HfZrTi₂Se₈, Br-on-Se substitution (next to 2 Ti and 1 Zr) in a sheet, substituted fraction x = 1/32 / DFT-PBEsol / substitution energy: -0.69 eV
Fe₃Co₅ [P3m1, #156] / DFT-HSE06 / computed band gap: 0.00 eV
PdCuBr₆ [C2/m, #12] / r2SCAN+D3(BJ) / largest spin moment on one atom: 0.483 μB
Ag₃AlGa₂S₆ [P31m, #157] / DFT-PBEsol / bulk modulus: 86 GPa